Computed values

With DD-PBE0 on HSE06 geometries, we obtain for Co_Ti in anatase titanium dioxide (spin-3/2 center with charge -2 and roughly C2 symmetry) a total spin-up minus spin-down population of the Co atoms of 2.69 electrons, a total spin-up minus spin-down population of the O atoms of 0.24 electrons and a total spin-up minus spin-down population of the Ti atoms of 0.08 electrons.
Calculations on Co_La in A-type lanthanum oxide (-1 charge state, S = 3/2, near-C3v symmetry) with r2SCAN on HSE06 geometries yield a total spin-up minus spin-down population of the Co atoms of 2.64 electrons, a total spin-up minus spin-down population of the La atoms of 0.03 electrons and a total spin-up minus spin-down population of the O atoms of 0.34 electrons.
With DD-PBE0 on HSE06 geometries, we obtain for Co_Si in sinoite (disilicon dinitride oxide) (spin-3/2 center with charge -2 and roughly C1 symmetry) a total spin-up minus spin-down population of the Co atoms of 2.70 electrons, a total spin-up minus spin-down population of the N atoms of 0.17 electrons, a total spin-up minus spin-down population of the O atoms of 0.08 electrons and a total spin-up minus spin-down population of the Si atoms of 0.05 electrons.
With PBEsol on HSE06 geometries, we obtain for Co on Hf's site in HfZrO4 (Pc) (polar orthorhombic phase, Hf and Zr in alternate (001) planes, charge 0, spin 5/2, about C1 symmetry) (remark: a lower, rearranged state exists) a total spin-up minus spin-down population of the Co atoms of 3.04 electrons, a total spin-up minus spin-down population of the Hf atoms of 0.01 electrons, a total spin-up minus spin-down population of the O atoms of 1.92 electrons and a total spin-up minus spin-down population of the Zr atoms of 0.03 electrons.
With DD-PBE0 on HSE06 geometries, we obtain for Co_Ti in tetragonal strontium titanate (I4/mcm) (spin-1/2 center with charge 0 and roughly C1 symmetry) (remark: some of the distortion may be the host's own) a total spin-up minus spin-down population of the Co atoms of 0.92 electrons, a total spin-up minus spin-down population of the O atoms of 0.09 electrons, a total spin-up minus spin-down population of the Sr atoms of 0.01 electrons and a total spin-up minus spin-down population of the Ti atoms of -0.01 electrons.